DFT results

Task: estimate the r2SCAN meta-GGA result for Ge diffusion within the Σ5 symmetric tilt grain boundary with (310) boundary plane and [001] tilt axis in fcc Rh (remark: this method missed its lab check).
Answer: diffusion barrier of the Ge_RhV_Rh pair along [001] 0.98 eV and diffusion barrier of the Ge_RhV_Rh pair along [1-30] 1.04 eV